With r2SCAN+rVV10, we obtain for tetragonal (P42/nmc) ZrO2 with Mg on 3.12% of the cation sites and compensating vacancies on 1.56% of the O sites (clamped to the polar phase's (111) plane at +3% biaxial strain, in its own lowest orientation, one quasi-random Zr31MgO63 cell) (remark: the tetragonal cell is distorted, and is tetragonal only on average) a volume per cation site of 34.48 Å³ and a mean in-plane stress (positive if tensile) of 4.1 GPa.
Calculations on a Ge dangling bond backed by two Si and one Ge near the interface of SiO2 on relaxed Si0.5Ge0.5(001) (0.5 Å into the Si0.5Ge0.5 from interface 2) with HSE06 (remark: one site in one model; this method missed its lab check) yield an isotropic Ge-73 hyperfine coupling of the atom with the most spin (charge state 0) of -165.6 MHz.